First-principles data

Mo2C (Pnnm), neutral Mo vacancy, 24-atom cell
functional: vdW-DF2
remark: doubtful: the average over energy may be far from the value at the Fermi level itself, and can even change the other way
density of states within about 0.4 eV of the Fermi level: 0.597 states/eV per atom

Co2Ge2Ru4Si (Amm2, #38)
functional: r2SCAN meta-GGA
density of states within about 0.4 eV of the Fermi level: 0.742 states/eV per atom
spin polarisation near the Fermi level: -29.86 %
largest spin moment on one atom: 1.991 μB

Pd3Pt4Ru (I4/mmm, #139)
functional: HSEsol
density of states within about 0.4 eV of the Fermi level: 1.047 states/eV per atom

1T-VSe2 (P-3m1)
functional: DFT-LDA
density of states within about 0.4 eV of the Fermi level: 0.735 states/eV per atom
spin polarisation near the Fermi level: 7.76 %
largest spin moment on one atom: 0.494 μB

Ba2Bi3Pd4Sb (C222, #21), substitutional Pb impurity at the Bi site (PbBi) (4-fold site), 1 in 9
functional: GGA-PBEsol
density of states within about 0.4 eV of the Fermi level: 0.525 states/eV per atom

Zr4NiS8 (C2/m), neutral C interstitial, 26-atom cell
functional: BEEF-vdW
density of states within about 0.4 eV of the Fermi level: 0.385 states/eV per atom

YCuSi (P4/nmm), Pb substituting for Si, 1 in 8
functional: HISS
density of states within about 0.4 eV of the Fermi level: 0.223 states/eV per atom

Ag3BaIn4 (P4/mmm, #123), substitutional Rb impurity at the Ba site (RbBa), 1 in 4
functional: HSE06 hybrid DFT
density of states within about 0.4 eV of the Fermi level: 0.374 states/eV per atom

NbMo2Rh (Ama2)
functional: BLYP
density of states within about 0.4 eV of the Fermi level: 1.155 states/eV per atom

InMgNSc2 (P4/mmm, #123)
functional: HSE06 hybrid DFT
density of states within about 0.4 eV of the Fermi level: 0.127 states/eV per atom

HfPtRuSi2 (I-4m2, #119), neutral Ru-on-Pt antisite defect (RuPt), 45-atom cell
functional: r2SCAN meta-GGA
density of states within about 0.4 eV of the Fermi level: 0.355 states/eV per atom

IrMo3RuW3 (R3, #146), neutral W vacancy defect (VW), 32-atom cell
functional: HSE06 hybrid DFT
density of states within about 0.4 eV of the Fermi level: 0.747 states/eV per atom

CoAgAl2 (Fm-3m), neutral Co-on-Ag antisite, 32-atom cell
functional: mBEEF
density of states within about 0.4 eV of the Fermi level: 0.565 states/eV per atom

Ge2HfNi3 (P63/mmc, #194)
functional: BEEF-vdW
density of states within about 0.4 eV of the Fermi level: 0.573 states/eV per atom

In3Mg2 (R-3m, #166), neutral In-on-Mg antisite defect (InMg), 35-atom cell
functional: GGA-PBEsol
remark: doubtful: it relaxed to a cell whose proportions differ from the given one's by over 8%
density of states within about 0.4 eV of the Fermi level: 0.394 states/eV per atom

V4N2PAs (P-6m2)
functional: SG4
density of states within about 0.4 eV of the Fermi level: 0.735 states/eV per atom

N5Ta3V2 (P-6m2, #187)
functional: r2SCAN meta-GGA
density of states within about 0.4 eV of the Fermi level: 0.095 states/eV per atom

AgMg4Rh (P4/mmm, #123), substitutional Cu impurity at the Ag site (CuAg), 1 in 4
functional: GGA-PBEsol
remark: doubtful
density of states within about 0.4 eV of the Fermi level: 0.302 states/eV per atom

BaPt2P (I41/amd)
functional: r2SCAN meta-GGA
density of states within about 0.4 eV of the Fermi level: 0.342 states/eV per atom

Nb4NiP (P4/mcc, #124)
functional: r2SCAN meta-GGA
density of states within about 0.4 eV of the Fermi level: 0.789 states/eV per atom

CHfSbZr (P-3m1, #164), neutral C interstitial (C_i), 32-atom cell
functional: vdW-DF-cx
density of states within about 0.4 eV of the Fermi level: 0.440 states/eV per atom

orthorhombic Pd2Sn, substitutional Mg impurity at the Sn site (MgSn), 1 in 8
functional: GGA-PBEsol
density of states within about 0.4 eV of the Fermi level: 0.326 states/eV per atom

WSnS2Te2 (Cm)
functional: HSE06 hybrid DFT
density of states within about 0.4 eV of the Fermi level: 0.271 states/eV per atom

Ni4Au (C2/m)
functional: DFT-LDA
density of states within about 0.4 eV of the Fermi level: 1.577 states/eV per atom
spin polarisation near the Fermi level: -58.92 %
largest spin moment on one atom: 0.610 μB

CuNi2Ru (P-6m2, #187)
functional: HSE06 hybrid DFT
density of states within about 0.4 eV of the Fermi level: 0.629 states/eV per atom

AgHfZn (I4mm, #107), neutral Hf vacancy defect (VHf), 27-atom cell
functional: GGA-PBEsol
density of states within about 0.4 eV of the Fermi level: 0.696 states/eV per atom

Ba3La6CoCu2 (P-31m)
functional: r2SCAN meta-GGA
density of states within about 0.4 eV of the Fermi level: 1.516 states/eV per atom
highest zone-centre vibration of the computed cell: 137.5 cm⁻¹

Mg3RhAg2 (P4/mmm)
functional: DFT-LDA
density of states within about 0.4 eV of the Fermi level: 0.314 states/eV per atom

MgNiP (P63/mmc), As substituting for P, 1 in 8
functional: HSE06 hybrid DFT
density of states within about 0.4 eV of the Fermi level: 0.413 states/eV per atom

ordered PtS0.25Se1.75 (P3m1, #156), substitutional I impurity at the Se site (ISe) (site 1 of 7), 1 in 21
functional: rVV10
density of states within about 0.4 eV of the Fermi level: 0.324 states/eV per atom

Ti3RhCo4Ir4 (P2/m)
functional: HSE12s
remark: doubtful: the cell isn't fully relaxed
density of states within about 0.4 eV of the Fermi level: 0.294 states/eV per atom
spin polarisation near the Fermi level: -44.52 %
largest spin moment on one atom: 2.401 μB

AuPt3Si4Sr2 (P-4m2, #115), neutral Si vacancy defect (VSi) (site 2 of 3), 40-atom cell
functional: r2SCAN meta-GGA
density of states within about 0.4 eV of the Fermi level: 0.438 states/eV per atom